With DFT (r2SCAN), we obtain for MgAg2Ga (Fm-3m) an absorptive part of the interband relative permittivity at 0.5 eV of 25, an absorptive part of the interband relative permittivity at 0.75 eV of 15, an absorptive part of the interband relative permittivity at 1 eV of 4.5, an absorptive part of the interband relative permittivity at 1.25 eV of 2.2, an absorptive part of the interband relative permittivity at 1.5 eV of 3.0 and an absorptive part of the interband relative permittivity at 2 eV of 27.
With DFT (r2SCAN), we obtain for Ag4 Ba1 In1 (F-43m) an absorptive part of the interband relative permittivity at 3 eV of 6.8 and an absorptive part of the interband relative permittivity at 5 eV of 2.9.
Calculations on Au5 Cu1 Ga4 (C2/m) with DFT (r2SCAN) yield an absorptive part of the interband relative permittivity at 3 eV of 9.1 and an absorptive part of the interband relative permittivity at 5 eV of 4.8.
Calculations on C3 Lu2 Mo2 (C2/m) with DFT (r2SCAN) yield an absorptive part of the interband relative permittivity at 0.5 eV of 35, an absorptive part of the interband relative permittivity at 0.75 eV of 33, an absorptive part of the interband relative permittivity at 1 eV of 26, an absorptive part of the interband relative permittivity at 1.25 eV of 23, an absorptive part of the interband relative permittivity at 1.5 eV of 22 and an absorptive part of the interband relative permittivity at 2 eV of 15.
Calculations on Ca1 In2 Sb2 (R-3m) with r²SCAN+rVV10 yield an absorptive part of the interband relative permittivity at 0.5 eV of 0.02, an absorptive part of the interband relative permittivity at 0.75 eV of 0.30, an absorptive part of the interband relative permittivity at 1 eV of 1.6, an absorptive part of the interband relative permittivity at 1.25 eV of 2.4, an absorptive part of the interband relative permittivity at 1.5 eV of 4.6 and an absorptive part of the interband relative permittivity at 2 eV of 9.9.
With r²SCAN+rVV10, we obtain for Au1 Sb2 Sn3 (Immm) an absorptive part of the interband relative permittivity at 3 eV of 9.8 and an absorptive part of the interband relative permittivity at 5 eV of 3.6.
With r²SCAN+rVV10, we obtain for LaHoPdTe3 (P21/m) an absorptive part of the interband relative permittivity at 0.5 eV of 1.8, an absorptive part of the interband relative permittivity at 0.75 eV of 2.3, an absorptive part of the interband relative permittivity at 1 eV of 2.4, an absorptive part of the interband relative permittivity at 1.25 eV of 3.5, an absorptive part of the interband relative permittivity at 1.5 eV of 3.9 and an absorptive part of the interband relative permittivity at 2 eV of 8.1.
Calculations on Mg3 N1 Y3 (Fd-3m) with DFT (r2SCAN) yield an absorptive part of the interband relative permittivity at 0.5 eV of 54, an absorptive part of the interband relative permittivity at 0.75 eV of 48, an absorptive part of the interband relative permittivity at 1 eV of 38, an absorptive part of the interband relative permittivity at 1.25 eV of 31, an absorptive part of the interband relative permittivity at 1.5 eV of 25 and an absorptive part of the interband relative permittivity at 2 eV of 11.